Computed values

compound, space group, system, theory, remark, result
V2NbC, Cmcm, -, r2SCAN+D3(BJ)-ATM, -, computed band gap 0.00 eV
TaHf2S5Te, P3m1, "Se incorporated on the S sublattice (site 4 of 5), 1/20 substitution", r2SCAN+D3(BJ), -, density of states within about 0.4 eV of the Fermi level 0.322 states/eV per atom
BiAu4Pd4, -, "(100)-oriented slab, ~9 Å thick, indexed on the ordered crystal's axes", HISS, -, work function 4.60 eV
TiSiNbGe3, C2, "(1 0 0) surface plane, 6.4-Å-thick slab", r²SCAN, -, surface energy 1.66 J/m2
AlB2-type VB2, P6/mmm, "Cl incorporated on the B sublattice, 1/16 substitution", WC, -, density of states within about 0.4 eV of the Fermi level 0.468 states/eV per atom
PdZrHfMg, P4mm, -, GGA-PBEsol, -, elastic constant C13 77.92 GPa; elastic constant C33 98.95 GPa; elastic constant C44 66.73 GPa; Poisson's ratio (Hill average) 0.292; longitudinal speed of sound in a polycrystal 4.248 km/s; transverse speed of sound in a polycrystal 2.304 km/s
NiB4, R-3m, "(11-20) surface plane, 7.2-Å-thick slab", r²SCAN, -, work function 5.16 eV
ordered Cd0.5Zn0.5O, Pna21, "(0 1 0) surface plane, 6.9-Å-thick slab", r2SCAN+D3(BJ)-ATM, -, electron affinity 4.76 eV
Rh3Ru2OsBa3P6, F222, -, GGA-PBEsol, -, volume 19.4 Å³/atom
ScYSe2, Cm, -, HSE, -, volume 22.0 Å³/atom
Bi2GaIn6, C2/m, -, HISS, -, density of states within about 0.2 eV of the Fermi level 0.352 states/eV per atom
Al2GaSc3P6, C222, -, PET-OMAD-S (machine-learned potential), doubtful: the cell and its end members may not have kept one structure, energy of mixing from Ga2AlP3 and Sc2AlP3 in the C222 structure -22.61 meV/atom
K3Ba6Bi2SbO3, C2/m, -, r2SCANh, -, computed band gap 0.93 eV
ScNiP, Pnma, "(010) surface, 5.6 Å film", PET-OMat-S (machine-learned potential), -, surface energy 1.77 J/m2
MoNbGe4, C2/m, -, r²SCAN, -, volume 15.6 Å³/atom
SnMgLi2Se4, Pc, -, r²SCAN, -, mean distance from Se to its 4 nearest neighbours 2.561 Å